Calculated properties

Q: What does r²SCAN give for rhombohedral HfTaFe3Co (space group R3m, No. 160)?
A: The mass per unit volume is 11.76 g/cc, the cohesive energy of the solid is 5.65 eV per atom and the density of states at the Fermi energy is 0.876 per eV per atom.

Task: estimate the r²SCAN result for rhombohedral LiAl2SbO6 (space group R3, No. 146).
Answer: computed E_g 4.04 eV

Task: estimate the r²SCAN result for CdSO4 (space group I-42m).
Answer: compression modulus 93 GPa

Task: estimate the r²SCAN result for cubic Ti4Fe3Ir (space group Im-3m, No. 229).
Answer: mass per unit volume 8.24 g/cc, decomposition energy ΔE_d (compound minus competing phases) 8 meV atom⁻¹, cohesive energy of the solid 5.42 eV per atom and density of states at the Fermi energy 0.68 per eV per atom